When Bi3Mo2SbO12 (P1) is calculated with r2SCAN, the modulus of rigidity is 39 GPa and the modulus of elasticity is 92 GPa.
We ran r2SCAN+U on CaCoGe2O6 (C2/c) and found that its modulus of rigidity is 51 GPa and its modulus of elasticity is 133 GPa.